Fe9MnPtPd intermetallic in Pm / LDA (VWN) / magnetic moment 2.02 μB per atom
Mn3Fe2RuAs3 in Amm2, +1.6% uniaxial strain along [100], other dimensions held / PBE / magnetic moment 1.41 μB per atom
MnTe in P63/mmc, at 3 GPa / PBEsol / magnetic moment 0.00 μB per atom
CoNiAl2 intermetallic in R3m / r2SCAN / magnetic moment 0.47 μB per atom